Calculated properties

formula	space group	functional	a [Å]	c-axis lattice parameter [Å]	calculated density [g/cm^3]	⟨dNN⟩ [Å]
Mn2CoNi9	P4/mmm, no. 123	r²SCAN	3.530	10.62	8.745	2.477
AlIn3Ge4O14	R-3m, no. 166	HSE06	6.806	16.64	6.611	1.908